DFT results

Task: estimate the HSE06 ΔSCF on r²SCAN+rVV10 geometries result for a surface Hf atom (bonded to 5 O and 2 F, and to F of the adsorbate; 1.4 Å below the adsorbate-free surface's top heavy atom) beside intact adsorbed BF3 on fluorinated monoclinic HfO2(001), with 7.6 bridging F per nm² (coverage 0.95 per nm²) (remark: its lab check passed, but had no case like this; one of several forms of this termination; the surface is metastable, as it has a lower form; less sure for a transition metal in a compound).
Answer: ΔE_B(Hf 4f7/2) relative to the substrate line 0.77 eV